First-principles data

Task: estimate the HSE06 on r2SCAN geometries result for an O atom (bonded to 1 Ga and 2 Zn; to 1 Ga and 3 Zn without the defect; 2.70 Å from the defect) at an O vacancy holding two H (charge 0; as two H on metals; the missing O was bonded to 2 Ga and 1 Zn; nearest metals Ga at 1.8 Å, Zn at 2.0 Å, Ga at 2.8 Å, Zn at 3.2 Å and Zn at 3.3 Å) in amorphous Ga-Zn oxide (Ga:Zn = 1:5) (remark: such values missed their lab check; a learned potential made the glass; includes a lasting rearrangement of the glass).
Answer: nuclear quadrupole coupling constant C_Q of ¹⁷O 4.46 MHz

Q: What does r2SCAN ΔSCF on r2SCAN+rVV10 geometries give for a C atom (in a molecule with no bond to the surface; bonded to 3 F and C; one of 2 alike) of intact adsorbed hexafluoroacetylacetone (enol) on amorphous SiO2 with 4.1 Si-CH3 per nm² (coverage 0.69 per nm²) (remark: not checked against measurements; one small patch, and a learned potential made the glass; at best metastable, as a reacted form is lower)?
A: The core-level C 1s binding-energy shift relative to C bonded to 3 F and C in gaseous Hhfac, a mean over 2 such atoms is -1.35 eV, the initial-state part of the C 1s shift (relative to C bonded to 3 F and C in gaseous Hhfac, a mean over 2 such atoms) is -0.53 eV and the final-state (screening) part of the C 1s shift (relative to C bonded to 3 F and C in gaseous Hhfac, a mean over 2 such atoms) is -0.82 eV.

Q: What does HSE06 on r2SCAN+rVV10 geometries give for a slab model of the orthorhombic Pca21 HfO2 (011) surface (free-standing, 8 cation layers) (polar axis c, with 1 × (3 O replaced by 2 N) on each face per 37 Å² cell) (remark: this method missed its lab check; the k-mesh can miss a band edge)?
A: The bulk-referenced ionization potential of the positively polarized surface is 7.17 eV.

Task: estimate the optB88-vdW//rev-vdW-DF2 result for RhCl(PF3)2* dissociation to Rh(PF3)2* + Cl* at the (100) surface of rhodium (remark: the same calculation in rev-vdW-DF2 missed its lab check; a bond is so stretched that an adsorbate may be little more than its pieces; it probably has a faster way to split).
Answer: activation energy (Ea) relative to the adsorbed reactant state 0.22 eV